First-principles data

Calculations on Na2H(BH4) (space group Pmc21) with LDA yield a magnetic moment per atom of 0.0 μB/atom. Calculations on Na2O2 (space group Immm) with PBE yield an incompressibility of 45 GPa.